Calculated properties

formula  space group  method  magnetization M [Bohr magnetons per atom]
NbCuOF4  C2  DFT (r2SCAN)  0.00
AcRhIn5  P4/mmm  DFT (r2SCAN)  0.00
LiAlBr4  P21/m  DFT (PBEsol)  0.00
lithium nitride LiN  Immm  DFT (r2SCAN)  0.00
LiCaMg3Ge3  Pmm2  DFT (r2SCAN)  0.00
Rb4GeSi2Te6  P1  DFT (r2SCAN)  0.00
lithium nickel copper phosphide Li2NiCuP2  P-4m2  DFT (r2SCAN)  0.00
Nb2SiI2  P-3m1  r2SCAN+rVV10  0.00
tantalum tungsten telluride TaWTe  P4/nmm  r2SCAN+rVV10  0.00
monoclinic rubidium tantalate  -  r2SCAN+rVV10  0.00
scandium zirconium molybdenum carbide Sc3ZrMo4C8  P-3m1  DFT (PBEsol)  0.00
Rb2NO2Cl  Pmn2_1  HSE06+D3  0.00